| Compound | System | Theory | Remark | Result |
|---|---|---|---|---|
| nitrogen vacancy near the a-Al2O3/a-Si3N4 interface | distance to interface 2 = 0.2 Å, in a-Si3N4, nearest neighbors 2 × Al, 2 × Si | TASK | one site in one model; shallow levels aren't counted; the defect moves or rebonds away from this site; includes a wider rearrangement of the stack | stable charge state at the a-Si3N4 VBM 3 e; stable charge state at the CBM of amorphous Si3N4 -1 e |
| surface reaction NH2(ads) + O(ads) → NH(ads) + OH(ads) on Mo(321) | - | harmonic transition-state theory on r²SCAN+rVV10//rev-vdW-DF2 | the same calculation in rev-vdW-DF2 missed its lab check on barriers | common logarithm of the rate constant of the forward reaction in s⁻¹ per site, at 200 °C and unit coverages 1.5; common logarithm of the rate constant of the forward reaction in s⁻¹ per site, at 300 °C and unit coverages 3.5; common logarithm of the rate constant of the forward reaction in s⁻¹ per site, at 400 °C and unit coverages 4.8; lg(k_rev/s⁻¹) at 300 °C, site-normalised, unit coverages 6.2 |